Computed values

1. amorphous SiO2 with 4.1 OH per nm², tetrakis(dimethylamido)hafnium adsorbed on a full inhibitor layer of butanoic acid (bound by nPrCOOH + OH* → C4H7O2* + H2O; 3.4 per nm²), 1.45 nm² cell, gas at 10 Pa: transition-state theory on optB88-vdW//r2SCAN+rVV10 (remark: not checked against measurements; one patch of a glass that a learned potential made; the slab has a lower form; with estimated vibrations) log10 of the equilibrium fractional coverage by the intact molecule, ignoring reactions (250 °C) -4.7
2. bare Ru(0001) slab, tricarbonyl(trimethylenemethane)ruthenium adsorbed on a full inhibitor layer of bis(dimethylamino)dimethylsilane (bound by SiMe2(NMe2)2 → SiC6H17N2* + ½ H2; 1.9 per nm²), at a gas pressure of 10 Pa, in a 1.57 nm² simulation cell: transition-state theory on r2SCAN+rVV10 (remark: not checked against measurements; with estimated vibrations) log10 of the equilibrium fractional coverage by the intact molecule, ignoring reactions (250 °C) -9.6
3. amorphous Si₃N₄ with surface densities of 4.3 NH₂ and 4.3 NH per nm², tetrakis(dimethylamido)hafnium adsorbed on a full inhibitor layer of methanesulfonic acid (bound by MeSO3H + NH2* → CH3SO3* + NH3; 3.4 per nm²), at a gas pressure of 10 Pa, in a 1.16 nm² simulation cell: transition-state theory on ωB97M-V//r2SCAN+rVV10 (remark: not checked against measurements; one patch of a glass that a learned potential made; the slab has a lower form; with estimated vibrations) log10 of the equilibrium fractional coverage by the intact molecule, ignoring reactions (250 °C) -10.9
4. bare W(110) slab, H2O adsorbed on a full inhibitor layer of methoxytrimethylsilane (bound by SiMe3(OMe) → SiC4H11O* + ½ H2; 2.7 per nm²), at a gas pressure of 10 Pa, in a 1.48 nm² simulation cell: transition-state theory on rev-vdW-DF2//r2SCAN+rVV10 (remark: r2SCAN+rVV10 missed its lab check on layers' densities and losses; some of the layer's molecules broke further as it was packed) log10 of the equilibrium fractional coverage by the intact molecule, ignoring reactions (250 °C) -8.9